| formula | system | method | distance between the initial and final positions of the primary knock-on atom (PKA) [angstrom] |
|---|---|---|---|
| InGaZnO4 | recoiling O atom, layered, Ga/Zn-ordered structure, axes b < a < c, bonded to 1 Ga and 3 In, 182-atom cell at 0 K, kicked along [-1 0.49 -0.37], 60° from pointing at a bonded neighbour, on a line that passes 0.8 Å from the Zn atom 3.7 Å ahead, one trajectory after a recoil of 20.6 eV | r²SCAN molecular dynamics | 2.6 |